| formula | system | method | remark | energy barrier for moving the defect-free domain wall over the same wall area [eV] |
|---|---|---|---|---|
| substitutional N_O defect at the (100) 180° domain wall of Pca2_1 ZrO₂ | wall without tetragonal-mode reversal or polar-layer shift, moving with O kept inside its metal tetrahedron, one q = -1 defect per 51 Å² of wall, located at (0.25, 0.75, 0.25) in the non-polar parent cell, 3-fold O site | HSE06 on r²SCAN+rVV10 geometries | not checked against measurements; depends on the cell's width | 0.210 |
| (10-10) 180° domain wall decorated with an aluminum vacancy in wurtzite AlN | zigzag inversion domain boundary (IDB*), charge state q = -3, one defect per 93 Å² of wall, planar wall motion | r²SCAN+rVV10 | not checked against measurements | 3.109 |
| V_O at the 180° (100) DW in polar o-phase HfO₂ (Pca2_1) | with the tetragonal pattern reversed and the polar layers in register, charge +2, defect at (0.25, 0.25, 0.25) of the non-polar parent's cell, 4-fold O site, one defect per 51 Å² of wall, wall moving with oxygen crossing the cation plane | LDA on r²SCAN+rVV10 geometries | not checked against measurements | 0.124 |
| substitutional N_O defect at the (100) 180° domain wall of Pca2_1 HfO₂ | wall without tetragonal-mode reversal or polar-layer shift, moving with O kept inside its metal tetrahedron, one q = -1 defect per 51 Å² of wall, located at (0.25, 0.75, 0.25) in the non-polar parent cell, 3-fold O site | PBEsol on r²SCAN+rVV10 geometries | not checked against measurements; depends on the cell's width | 0.321 |
| substitutional Y_Hf defect at the (110) 180° domain wall of Pca2_1 HfO₂ | with the tetragonal pattern reversed and the polar layers in register, charge -1, defect at (0, 0, 0) of the non-polar parent's cell, one defect per 73 Å² of wall, wall moving with oxygen crossing the cation plane | HSE06 on r²SCAN+rVV10 geometries | not checked against measurements; depends on the cell's width | 0.308 |
| substitutional La on the Hf site with a paired O vacancy at the 180° domain boundary on the (100) plane in polar Pca2₁ HfO₂ | wall without tetragonal-mode reversal or polar-layer shift, moving with O kept inside its metal tetrahedron, one q = +1 complex per 51 Å² of wall, located at (0, 0, 0) and (0.25, -0.25, -0.25) in the non-polar parent cell, 3-fold O site | r²SCAN+rVV10 | not checked against measurements; depends on the cell's width | 0.308 |
| V_O at the 180° (100) DW in polar o-phase Hf₀.₅Zr₀.₅O₂ (Pca2_1) | with the tetragonal pattern reversed and the polar layers in register, cations ordered in planes that alternate along c, charge +2, defect at (0.25, 0.75, 0.25) of the non-polar parent's cell, 3-fold O site, one defect per 51 Å² of wall, wall moving with oxygen crossing the cation plane | PBEsol on r²SCAN+rVV10 geometries | not checked against measurements | 0.116 |
| (100) 180° domain wall decorated with an oxygen vacancy in tetragonal BaTiO₃ | a, b lattice-matched to SrTiO₃, defect charge +2 e, position (0, 0.5, 0.5) in fractions of the non-polar parent unit cell, 1 defect/65 Å² of domain wall, wall constrained to stay flat while moving | r²SCAN on r²SCAN+rVV10 geometries | not checked against measurements | 0.312 |
| V_O at the 180° (100) DW in polar o-phase ZrO₂ (Pca2_1) | with the tetragonal pattern reversed and the polar layers in register, charge +2, defect at (0.25, 0.75, 0.25) of the non-polar parent's cell, 3-fold O site, one defect per 51 Å² of wall, wall moving with oxygen crossing the cation plane | r²SCAN on r²SCAN+rVV10 geometries | not checked against measurements | 0.071 |
| Al in place of Hf at the 180° domain wall on (100) in polar orthorhombic (Pca21) HfO2 | with the tetragonal pattern reversed and the polar layers in register, charge -1, defect at (0, 0, 0) of the non-polar parent's cell, one defect per 51 Å² of wall, wall moving with oxygen crossing the cation plane | r²SCAN on r²SCAN+rVV10 geometries | not checked against measurements | 0.090 |
| substitutional Zr_Hf defect at the (100) 180° domain wall of Pca2_1 HfO₂ | tetragonal order retained and polar layers in registry across the DW, defect charge 0, site (0, 0, 0) of the nonpolar reference cell, 1 defect/51 Å² of DW, DW propagation by intra-tetrahedral O displacement | r²SCAN+rVV10 | not checked against measurements; depends on the cell's width | 0.308 |
| substitutional Sr_Hf defect at the (100) 180° domain wall of Pca2_1 HfO₂ | tetragonal order retained and polar layers in registry across the DW, defect charge -2, site (0, 0, 0) of the nonpolar reference cell, 1 defect/51 Å² of DW, DW propagation by intra-tetrahedral O displacement | LDA on r²SCAN+rVV10 geometries | not checked against measurements; depends on the cell's width | 0.316 |
| B substituting for Al paired with O substituting for N at the 180° domain wall on (11-20) in wurtzite AlN | armchair IDB, pair at (0.333, 0.667, 0) and (-0.333, 0.333, 0) of nonpolar parent cell, total charge +1, DW area 107 Å²/pair, moving DW kept flat | PBEsol on r²SCAN+rVV10 geometries | not checked against measurements | 1.873 |
| Zr in place of Al at the 180° domain wall on (10-10) in wurtzite AlN | the zigzag inversion boundary IDB*, charge +1, one defect per 185 Å² of wall, wall moving held flat | LDA on r²SCAN+rVV10 geometries | not checked against measurements | 5.791 |
| proton bound to oxygen at the 180-degree domain wall on (100) in polar orthorhombic (Pca21) ZrO₂ | wall without tetragonal-mode reversal or polar-layer shift, moving with O kept inside its metal tetrahedron, one q = +1 defect per 51 Å² of wall, located at (0.25, 0.75, 0.25) in the non-polar parent cell, 3-fold O site | LDA on r²SCAN+rVV10 geometries | not checked against measurements; depends on the cell's width | 0.186 |
| Sc substituting for Ti at the head-to-tail 90° (101) domain wall in tetragonal PbTiO₃ | charge state -1, defect at fractional coordinates (0.5, 0.5, 0.5) of the nonpolar parent cell, one defect per 89 Å² of domain wall | r²SCAN+rVV10 | not checked against measurements; a lower bound | 0.043 |